{"compound": "monoclinic zirconia", "space_group": "P21/c", "system": "point defect Hg_Zr, total spin moment of 0 μB in the +2 charge state and 1 μB in the +1 charge state", "method": "DFT-HSE06", "remark": "such energies were too low in their lab check", "vertical emission energy if radiative (electron capture at charge +2) [eV]": 3.52}
{"compound": "wurtzite gallium nitride", "system": "point defect Na_Ga, total spin moment of 3 μB in the +1 charge state and 2 μB in the 0 charge state", "method": "DFT-r2SCAN", "remark": "the spin is unsure; such energies were too low in their lab check", "vertical emission energy if radiative (electron capture at charge +1) [eV]": 1.99, "vertical photoionization energy (hole release from charge +1) [eV]": 0.37}
{"compound": "monoclinic hafnium oxide", "space_group": "P21/c", "system": "point defect Au_i, total spin moment of 1 μB in the 0 charge state and 0 μB in the -1 charge state", "method": "DD-r²SCAN", "remark": "one charge is never the lowest (negative U); the host also self-traps holes; such values missed their lab check", "vertical emission energy if radiative (hole capture at charge -1) [eV]": 2.37, "vertical photoionization energy (hole release from charge 0) [eV]": 5.27}
{"compound": "hexagonal lanthanum oxide", "system": "point defect H_i, total spin moment of 1 μB in the 0 charge state and 0 μB in the -1 charge state, with a metastable structure in the 0 charge state", "method": "HISS", "remark": "one charge is never the lowest (negative U); the host also self-traps holes; such values missed their lab check", "vertical emission energy if radiative (hole capture at charge -1) [eV]": 0.92, "vertical photoionization energy (hole release from charge 0) [eV]": 3.62}